crystal, system, functional, remark, result
HCOOH* → HCOO* + H* on ethylbenzene-precovered Ru(0001) (1.3 molecules/nm²), "1.59 nm² cell, PhEt: ethylbenzene", optB88-vdW//rev-vdW-DF2, the same calculation in rev-vdW-DF2 missed its lab check on clean surfaces' barriers; any barrier to entering the layer is left out, energy of the transition state relative to the gas-phase reactant -0.57 eV
dissociation of adsorbed MoCl4 into adsorbed MoCl3 and Cl on Cl-precovered Mo(110) (8.0 Cl atoms per nm²), 1.12 nm² cell, r2SCAN+rVV10//rev-vdW-DF2, "the same calculation in rev-vdW-DF2 missed its lab check on clean surfaces' barriers; the barrier may be far too high, as the path may not begin at the reactant's lowest pose; any barrier to entering the layer is left out", energy of the transition state relative to the gas-phase reactant -0.17 eV
reaction HCl* → Cl* + H* on Si-terminated tetragonal MoSi2(112) precovered with 8.1 Cl per nm², 1.24 nm² cell, optB88-vdW//rev-vdW-DF2, "the same calculation in rev-vdW-DF2 missed its lab check on clean surfaces' barriers; the layer has a lower arrangement that the search missed; the surface itself rearranges; counts from the reactant's rearranged layer; the top may be too high, as its layer is in a higher form than the reactant's; may include a further rebuilding of the surface", "energy of the transition state relative to the gas-phase reactant 0.78 eV; energy of the transition state less that on the clean surface, both relative to the gas 0.83 eV"
O2* → 2 O* step over Rh(111) with ethylcyclopentadienyl (EtCp) preadsorbed at 1.9 ligands/nm², 1.57 nm² cell, r2SCAN+rVV10//rev-vdW-DF2, the same calculation in rev-vdW-DF2 missed its lab check on clean surfaces' barriers; any barrier to entering the layer is left out; the slab's lower magnetic state isn't used, energy of the transition state relative to the gas-phase reactant -1.86 eV
N2H4* dissociation to NH2NH* and H* on Ir(111) with 1.9 preadsorbed methylcyclopentadienyl groups per nm², 1.61 nm² cell, RPBE//rev-vdW-DF2, any barrier to entering the layer is left out, energy of the transition state relative to the gas-phase reactant 0.53 eV